Calculated properties

crystal & symmetry & case & theory & remark & energy of substitution [eV] \\
\hline
Ga$_2$Ru$_3$La$_5$ & I2$_1$3 & Al-on-Ga substitution (Al$_{Ga}$), 1/8 substitution & PET-OMat-S (machine-learned potential) & - & 0.17 \\
MoSTe & P6$_3$mc & P-on-S substitution (P$_{S}$), 1/8 substitution & MACE-MPA-0+D3(BJ) (machine-learned potential) & - & 1.43 \\
AlGaAs$_2$ & P1 & Te-on-As substitution (Te$_{As}$) (site 1 of 6), 1/12 substitution & r²SCAN & doubtful: it includes the strain energy of another functional's geometry & 1.28 \\
Fe$_2$MnGe$_3$ & Cmmm & Al-on-Ge substitution (Al$_{Ge}$) (site 2 of 2), 1/18 substitution & SevenNet-0 (machine-learned potential) & - & -0.47 \\
Al$_4$NiCoRu$_2$ & P4/mmm & Ir-on-Ru substitution (Ir$_{Ru}$) (site 1 of 2), 1/8 substitution & MACE-MPA-0 (machine-learned potential) & - & -0.46 \\
Pd2AuSn & P4/mmm & Cd substituting for Sn, 1 in 8 & r²SCAN & - & -0.57 \\
SnAl$_3$Ga$_2$Sr$_5$ & P$\bar{6}$m2 & Si-on-Ga substitution (Si$_{Ga}$), 1/6 substitution & r²SCAN & - & 0.02 \\
α-triphosphorus pentanitride & C2/c & Se-on-N substitution (Se$_{N}$) (site 2 of 3), 1/20 substitution & LDA & doubtful: it includes the strain energy of another functional's geometry & 5.14 \\